| crystal | symmetry | method | result |
|---|---|---|---|
| Ni3ZnAg2Cu9 | No. 8 | PET-OMat-S (machine-learned potential) | formation energy per atom 0.06 eV atom⁻¹ |
| AuCu2Ag | No. 123 | DFT (r2SCAN) | atomic volume 14.5 A^3/atom |